1. ordered Ga$_{0.25}$Al$_{0.75}$P [P-43m], gold interstitial, ordered phase of the alloy: DD-RSH-CAM nearest-neighbour Au–P distance, charge state +1 2.47 angstrom, nearest-neighbour Au–P distance, charge state -1 2.31 angstrom